Simulation summary

## Ge1 O3 Ti1 [R-3, No. 148], freestanding sheet, 2 monolayers
r2SCAN meta-GGA results
remark: doubtful: the cells may differ in a second way, such as a distortion that only some of them made, so their differences needn't come from the stated change
ionisation energy: 5.56 eV

## chalcopyrite ZnGeP2 [I-42d], (110) surface, 5.8 Å film
DFT (PBE) results
ionisation energy: 5.41 eV

## Ge1 Sb2 Se1 Te3 [R3m, No. 160], freestanding sheet, 2 monolayers
HSE06 hybrid DFT results
remark: doubtful: the k-points may have missed a band edge, or a crossing of bands
ionisation energy: 5.37 eV

## B1 AgCl, (110) surface plane, film 15.4 angstroms in thickness
DFT (PBEsol) results
ionisation energy: 5.53 eV
experiment: AgCl (Fm-3m): ionisation energy = 7.55 eV (UPS)